Crystal	Space group	System	Functional	Remark	Result
N	C2/c, #15	-	r²SCAN+D3(BJ)	-	average electron effective mass 1.95 m0
C6H3Cl3	C2/c, #15	-	LDA (VWN)	doubtful	average electron effective mass 4.38 m0
Sc4ZrZn5	P4/mmm, #123	-	rev-vdW-DF2	-	DOS within ~0.2 eV of E_F 0.969 states/eV per atom
Cu2SiSe3	Cm, #8	Cm order with 56% unlike pairs	GGA-PBEsol	doubtful: it relaxed to a cell whose proportions differ from the given one's by over 8%	reflectance (589 nm) 33.11 %; real refractive index (589 nm) 3.431; imaginary refractive index (589 nm) 0.941; real refractive index (193 nm) 2.225; imaginary refractive index (193 nm) 2.004
KHS	Pmc21	-	GGA-PBEsol	doubtful	harmonic mean of the directional hole effective masses 4.197 m0
PbAg2C2O6	P-3	on the lattice of CaAg2C2O6	r²SCAN+rVV10	-	harmonic mean of the directional hole effective masses 4.053 m0
ordered Sr0.5Ca0.5PdO3	Amm2, #38	-2.4% uniaxial strain along [010], other dimensions held	TASK	-	harmonic mean of the directional hole effective masses 2.083 m0
In2BiSe	P4/mmm, #123	-	GAM	-	lowest q = 0 optical phonon frequency ν_opt (minus sign if imaginary) -64.98 cm⁻¹
Ru2AgCu3	Amm2, #38	+3% uniaxial strain along [001], other dimensions held	r²SCAN	-	DOS within ~0.2 eV of E_F 1.070 states/eV per atom; strain energy 7.989 meV/atom; uniaxial stress (+ tensile, − compressive) 5.950 GPa
La6InGa2	P-62m, #189	-	DFT-LDA	doubtful: it includes the strain energy of another functional's geometry	E_form -0.4 eV atom⁻¹
RhCo2Pt2Al5	P4/mmm, #123	-	LAK	-	DOS within ~0.2 eV of E_F 0.374 states/eV per atom; spin polarization P close to the Fermi level -3.71 %; maximum site-projected spin moment 1.026 Bohr magnetons
PtSn2Nb2S10	P-3m1, #164	-	PBEsol+DMFT	-	largest long-lived d-shell local moment in the paramagnetic state 0.226 Bohr magnetons; largest instantaneous d-shell magnetic moment 1.685 Bohr magnetons; m*/m_band 1.171